Simulation summary

## Zn2SnO4 (P4122) with Ta on 6.25% of the Zn sites (1.5×10²¹ cm⁻³), periodic array of neutral dopants, site beside 6 O, at the undoped r2SCAN lattice, site symmetry 1, no spin-orbit coupling
TASK on r²SCAN geometries results
remark: not checked against measurements; its carriers are neither clearly free nor bound
mean energy of the lowest Ta d majority-channel level in the conduction band above the VB edge: 3.44 eV
low-energy edge of the first majority-spin tantalum d level in the conduction band, referenced to the valence band top: 3.42 eV
top of the lowest majority-spin Ta d level in the conduction band above the valence band edge: 3.46 eV
fractional occupation of the lowest-energy majority-spin Ta d level in the CB: 97 %
fraction on Ta of the lowest Ta d level in the majority-spin conduction band: 74 %

## substitutionally Ta-doped HfS2 (P-3m1, 11.1% of Hf sites, 1.7×10²¹ cm⁻³), layered bulk, neutral dopants in a periodic supercell, undoped r2SCAN+rVV10 lattice parameters, without SOC
HSE06 on r²SCAN+rVV10 geometries results
remark: not checked against measurements; its carriers are neither clearly free nor bound
mean energy of the lowest Ta d majority-channel level in the conduction band above the VB edge: 2.04 eV
low-energy edge of the first majority-spin tantalum d level in the conduction band, referenced to the valence band top: 2.04 eV
top of the lowest majority-spin Ta d level in the conduction band above the valence band edge: 2.04 eV
fractional occupation of the lowest-energy majority-spin Ta d level in the CB: 0.0 %
fraction on Ta of the lowest Ta d level in the majority-spin conduction band: 58 %